Q: What does r2SCAN+rVV10 give for C8H7ClO3 (space group P21)?
A: The mean electron effective mass is 23.00 m_e.